Computed values

Task: estimate the r2SCAN+rVV10 result for FeNbO4 (Pnc2, No. 30).
Answer: largest site-resolved magnetic moment 3.85 μB, magnetisation μ0M 0.00 T and ferromagnetic stabilization energy relative to the lowest competing magnetic order -107 meV per magnetic atom

Q: What does r2SCAN+rVV10 give for FeGaS3 (Cmc21)?
A: The ΔHf is -0.62 eV/atom.

Task: estimate the r²SCAN result for cotunnite HfO2.
Answer: magnetic moment 0.00 μ_B/atom

Q: What does r²SCAN give for L12 FePd3?
A: The energy difference ΔE = E(AFM) − E(FM) with both states in the same structure is 86.4 meV per magnetic atom, the change in E_AFM − EFM per 1% volume expansion is -0.17 meV per magnetic atom, the excess volume ΔV/V of the FM configuration over the antiparallel configuration is -0.03 % and the moment magnitude with parallel spin alignment relative to that with antiparallel alignment is 1.23.

Task: estimate the r2SCAN+rVV10 result for BaReO4Cl (Pmn21, No. 31).
Answer: density 5.54 g cm⁻³, signed distance to the hull of all other phases (positive above) -28 meV atom⁻¹ and cohesive energy 5.70 eV/atom

Q: What does PBE give for YOs2IrB2 (Cmmm, No. 65)?
A: The theoretical band gap is 0.00 eV.

Task: estimate the PBE result for V2MnBC2 (Cmcm, No. 63) (spin-unpolarized).
Answer: ΔHf -0.48 eV/atom

Task: estimate the r²SCAN result for Ca2LuRuO6 (P42/n, No. 86).
Answer: theoretical band gap 1.41 eV